Computed values

crystal & symmetry & method & result \\
\hline
HfTaC2 & No. 166 & DFT (LDA) & density of states within about 0.4 eV of the Fermi level 0.275 states/eV per atom \\
TaMoCN & No. 156 & DFT-PBE & formation energy -0.4 eV per atom \\